- clean Pt(111), surface Pt atom (bonded to 9 Pt, and to Ge of the adsorbate; 0.1 Å above the adsorbate-free surface's top heavy atom) beside the adsorbed product of the step GeH4 → GeH3* + H*, coverage 0.94 per nm²: r2SCAN ΔSCF on r2SCAN+rVV10 geometries (remark: its lab check passed, but had no case like this; the program warned about the relaxation's electronic state; the product may have lower forms) Pt 4f7/2 binding energy (referenced to the Fermi level, calibrated to one measured line) 71.40 eV, XPS chemical shift of Pt 4f7/2 from the substrate component 0.34 eV, initial-state contribution to the Pt 4f7/2 core-level shift relative to the substrate peak -0.11 eV, final-state (screening) contribution to the Pt 4f7/2 binding energy shift from the substrate line 0.45 eV